Computed values

- La2AlN3 (C2/c), (010) surface: DFT (r2SCAN) surface energy 1.04 J/m2
- (110) Sc11Ir4 surface (Fm-3m): DFT (r2SCAN) surface energy 1.65 J/m2
- Na2Ga4O7 (P-31m), (10-11) surface: r²SCAN+rVV10 (remark: perhaps lowered by a distortion) surface energy 1.36 J/m2
- (112) Ti6ON2 surface (Pnnm): DFT (r2SCAN) surface energy 2.47 J/m2
- As4S3 (tetraarsenic trisulfide) (R-3m), (0001) surface plane: r²SCAN+rVV10 surface energy 0.16 J/m2
- (121) Ag2GeTeSe2 surface (Imm2): r²SCAN+rVV10 surface energy 0.40 J/m2
- (001) ordered Mg0.2Hg0.8Te surface (I-4m2): DFT (r2SCAN) surface energy 0.14 J/m2
- (122) Mn13Fe3 surface (Amm2): DFT (r2SCAN) surface energy 1.86 J/m2
- MgMoO4 (magnesium molybdate) (P-1), (110) surface plane: DFT (r2SCAN) surface energy 0.72 J/m2
- Li2CaSiO4 (lithium calcium orthosilicate) (I-42m), (101) surface plane: DFT (r2SCAN) surface energy 1.17 J/m2
- (010) K2ZnGeO4 surface (Pca21): DFT (r2SCAN) surface energy 0.72 J/m2
- (210) Ta8Nb3W2 surface (P-1): DFT (r2SCAN) surface energy 2.62 J/m2
- (001) RhSb surface (Pnma): DFT (r2SCAN) surface energy 1.02 J/m2
- SrLaPt (Pnma), (201) surface: r²SCAN+rVV10 surface energy 0.79 J/m2
- (110) bct elemental tin surface (I4/mmm): DFT (r2SCAN) surface energy 0.37 J/m2 [expt.: Sn (I41/amd): mean surface energy = 0.685 J/m² (solid-vapour, at the melting point)]
- (010) Cu2HgIn2S5 surface (Cm): r²SCAN+rVV10 surface energy 0.61 J/m2